Calculations on Sn$_{17}$CoSe$_{35}$Br in Cm with r2SCAN+rVV10 yield a cell volume per atom of 26.1 Å³ per atom.
Calculations on NbIO6 in P-421m with r2SCAN+rVV10 yield a cell volume per atom of 12.2 Å³ per atom.